DFT results

Measurements on Ni (Fm-3m) find a shear modulus of 76 GPa (typical value), a Young's modulus of 207 GPa (bulk) and a C11 of 245 GPa (fcc). Calculations on cubic nickel [No. 225] with optB86b-vdW yield a N(E) within ~0.2 eV of EF of 1.662 states/eV per atom, a mean magnitude of the group velocity on the Fermi surface of 2.806 10⁵ m/s, a spin polarisation of the electronic states near the Fermi level of -79.43 %, a Hill shear modulus of 96.45 GPa, an E_VRH of 250.9 GPa and a C11 of 288.6 GPa.
Calculations on trigonal S3SeSnV [No. 156] with LDA (remark: doubtful: the average over energy may be far from the value at the Fermi level itself, and can even change the other way) yield a N(E) within ~0.2 eV of EF of 0.296 states/eV per atom.
With PBEsol, we obtain for Mo2N [I41/amd] (-3% biaxial strain in the (001) plane) a N(E) within ~0.2 eV of EF of 0.647 states/eV per atom, a ΔE vs. the undeformed cell of 43.34 meV per atom and a half-trace of the in-plane stress tensor (compression negative) of -21.05 GPa.
Calculations on rhombohedral CNTaV [No. 160] with rVV10 yield a N(E) within ~0.2 eV of EF of 0.426 states/eV per atom and a mean magnitude of the group velocity on the Fermi surface of 4.607 10⁵ m/s.
With PBE, we obtain for monoclinic GaIr4Sr2Ta2 [No. 12] (on the lattice of Sr2Zr2Ir4Ga) a N(E) within ~0.2 eV of EF of 0.529 states/eV per atom.
With PBE+D3(BJ), we obtain for hexagonal zinc tin nitride [No. 187] a N(E) within ~0.2 eV of EF of 0.266 states/eV per atom.
Calculations on AgSbBr4 [R-3m] with PBE+D3(BJ) (remark: doubtful) yield a N(E) within ~0.2 eV of EF of 0.502 states/eV per atom.
Calculations on rhombohedral C3Hf2NZr2 [No. 166] (+1.6% biaxial strain in the (10-10) plane) with WC yield a N(E) within ~0.2 eV of EF of 0.176 states/eV per atom.
Calculations on rhombohedral Hf2N5Nb2Zr [No. 166] with PW91 yield a N(E) within ~0.2 eV of EF of 0.373 states/eV per atom.
With PBE, we obtain for orthorhombic ReRu2Si2Y [No. 65] (-1% uniaxial strain along [100]) (remark: doubtful) a N(E) within ~0.2 eV of EF of 0.838 states/eV per atom.
Calculations on rhombohedral CGe3Pb2Sn2 [No. 160] with SCAN yield a N(E) within ~0.2 eV of EF of 0.170 states/eV per atom.
Calculations on BaSr3Pb4 [Cm] (+1% biaxial strain in the (001) plane, other dimensions held) with PBE yield a N(E) within ~0.2 eV of EF of 0.463 states/eV per atom, a ΔE vs. the undeformed cell of 1.464 meV per atom and a half-trace of the in-plane stress tensor (compression negative) of 0.658 GPa.
Calculations on orthorhombic N2NbTa [No. 44] (-3% biaxial strain in the (100) plane) with LDA yield a N(E) within ~0.2 eV of EF of 0.081 states/eV per atom.
With PBEsol, we obtain for AgNiAsCl [R3m] (+0.75% biaxial strain in the (0001) plane) a N(E) within ~0.2 eV of EF of 0.673 states/eV per atom, a mean magnitude of the group velocity on the Fermi surface of 2.761 10⁵ m/s, a ΔE vs. the undeformed cell of 0.468 meV per atom and a half-trace of the in-plane stress tensor (compression negative) of 0.660 GPa.
Calculations on trigonal AlMoN2 [No. 164] (at 1.5 GPa) with PBE yield a N(E) within ~0.2 eV of EF of 0.288 states/eV per atom and a mean magnitude of the group velocity on the Fermi surface of 6.367 10⁵ m/s.
Calculations on monoclinic Ge3Ni2Pt2Si [No. 6] (+1.5% biaxial strain in the (010) plane) with PBEsol yield a N(E) within ~0.2 eV of EF of 0.309 states/eV per atom, a ΔE vs. the undeformed cell of 3.485 meV per atom and a half-trace of the in-plane stress tensor (compression negative) of 2.655 GPa.